Calculated properties

r²SCAN gives the (001) surface of CuGa2S4 (space group P-42m) (ending in half a plane of Cu over 2 S) a workfunction of 5.97 eV. r2SCAN+U gives the (001) HfV2O6 surface (space group C2/m, #12) (outermost layer O, subsurface V) an E_surf of 0.66 J/m^2. PBE0 predicts that the N–Ca complex (N(O)–Ca(Al)) in alpha-Al2O3 (space group R-3c, #167) (remark: the host may rearrange around Ca_Al–N_O(+2)) has a (0/+2) thermodynamic transition level above the valence band edge of 2.40 eV. HSE gives the (102) VS3 surface (space group P21/m, #11) (outermost layer a half-occupied layer of S, subsurface S, V, S, S, a half-occupied layer of S and S, from the bulk band edges) an ionization potential (IP) of 5.61 eV. r²SCAN predicts that the (101) HfIn surface (space group P4/mmm, #123) (outermost layer HfIn, subsurface HfIn) has a workfunction of 4.23 eV. r2SCAN with HSE06 band edges gives a vacant In site (Va(In)) in BaIn2O4 (space group P21/c, #14) (4e (0.44, 0.25, 0.45), under optimal growth conditions for forming this defect) a formation energy (charge +3, Fermi level at VBM) of 1.69 eV, a formation energy (charge +2, Fermi level at VBM) of 2.05 eV, a formation energy (charge +1, Fermi level at VBM) of 2.68 eV, a formation energy (charge 0, Fermi level at VBM) of 3.55 eV and a formation energy (charge -3, Fermi level at VBM) of 7.57 eV. HSE predicts that substitutional C on the As site (C(As)) in CdSb-type ZnAs has a (-1/0) thermodynamic transition level above the valence band edge of 0.00 eV and a (-1/0) thermodynamic transition level below the conduction band edge of 0.90 eV. r2SCAN with HSE06 band edges gives N on W's site in YWN3 (space group P21/m) (in equilibrium with the phases into which the crystal would decompose) a formation energy for EF in the middle of the band gap of 8.28 eV. r²SCAN gives the (010) Ta5B6 surface (space group Cmmm, #65) (outermost layer B, subsurface Ta, Ta, B and B) a change in distance of the outermost B atoms from the slab midplane on relaxation of -0.21 Å. r²SCAN gives a self-trapped electron in CaB12H12 (space group C2/c) (remark: no self-trapped carrier was found) a polaron binding energy of 0.00 eV. r²SCAN predicts that the (10-11) surface of SrPd5 (space group P6/mmm) (ending in half a plane of Pd over Pd and SrPd2) has an E_surf of 1.46 J/m^2. r²SCAN gives the (001) surface of FePt2Cu (space group P4/mmm) (ending in half a plane of FeCu over 2 Pt) an E_surf of 2.24 J/m^2. r2SCAN with HSE06 band edges predicts that substitutional Li on the Ca site (Li(Ca)) in burpalite (Na2CaZrSi2O7F2) (remark: further charges may be stable) has a (-1/0) thermodynamic transition level above the valence band edge of 2.08 eV and a (-1/0) thermodynamic transition level below the conduction band edge of 4.65 eV. r²SCAN gives the (10-11) Al6C3N2 surface (space group R-3m, #166) (outermost layer Al, subsurface N) a half the trace of the surface stress tensor (tensile positive) of 0.4 N/m. r²SCAN gives the (100) surface of La2W2O9 (space group P-1) (ending in half a plane of O over half a plane of O and O) a change in distance of the outermost O atoms from the slab midplane on relaxation of -0.09 Å. r²SCAN gives the (01-11) A-Gd2O3 surface (outermost layer O, subsurface Gd) a change in distance of the outermost O atoms from the slab midplane on relaxation of -0.02 Å. DD-RSH-CAM predicts that F vacancy in Rb2NaAl6F21 (space group C2) (site 4c at 0.14 0.72 0.12) (remark: By its imaginary polar vibration the perfect crystal would distort at 0 K, and these numbers are for the undistorted form) has a (0/+1) thermodynamic transition level above the valence band edge of 10.99 eV, a (0/+1) thermodynamic transition level below the conduction band edge of 3.58 eV, a (-1/0) thermodynamic transition level above the valence band edge of 11.93 eV and a (-1/0) thermodynamic transition level below the conduction band edge of 2.65 eV. r2SCAN with HSE06 band edges predicts that substitutional Ho on the Sr site (Ho(Sr)) in SrCuInS3 (space group P21/m, #11) (under the most favorable growth conditions for the defect) (remark: further charges may be stable) has a formation energy for EF in the middle of the band gap of 1.13 eV. r2SCAN with HSE06 band edges predicts that Sr on Ca's site in Sr2CaWO6 (space group P21/c) (in the growth that favours it most) (remark: further charges may be stable) has a formation energy for EF in the middle of the band gap of 0.28 eV. r2SCAN+rVV10 predicts that the (012) surface of C20H22CdN8O6 (space group P-1) (ending in H (out of CH) over H (out of CNH), C (out of C2N), H (out of CH), H, N (out of O2NH), H, C (out of CH), C, H (out of CH), H, O2H (out of O2NH), H, C (out of CH), CN (out of C2N), CN (out of CNH), CO, C, NH, C (out of CH) and CdC2H2) has a change in distance of the outermost H atoms from the slab midplane on relaxation of 0.04 Å. r2SCAN with HSE06 band edges predicts that a Hg-on-Ag antisite (Hg(Ag)) in AgCuHgSiS4 (space group I-4, #82) (under the most favorable growth conditions for the defect) has a formation energy for EF in the middle of the band gap of 0.13 eV. r²SCAN predicts that the (110) YGaF6 surface (space group Fm-3m, #225) (outermost layer 2 F, subsurface YGaF2) has an energy of occupied surface states above the valence band maximum of 3.07 eV, an energy of the lowest unoccupied surface state below the CBM of 0.82 eV and a half the trace of the surface stress tensor (tensile positive) of 0.0 N/m. r2SCAN+rVV10 predicts that the (001) surface of Pb2HgCrO6 (space group P-1) (ending in O over PbO) has an E_surf of 0.37 J/m^2. r2SCAN+rVV10 predicts that the (001) kesterite Cu2ZnGeTe4 surface (outermost layer CuGe, subsurface 2 Te and, on the other side, outermost layer 2 Te, subsurface CuZn) has a surface energy averaged over both terminations of 0.72 J/m^2 and an average isotropic surface stress (positive = tensile) of 0.8 N/m.